DFT results

hybrid DFT (HSE06) gives the (100) surface of Ta4AlSi in I422 (6.2 Å film) a density of states within about 0.2 eV of the Fermi energy of 0.902 states/eV per atom.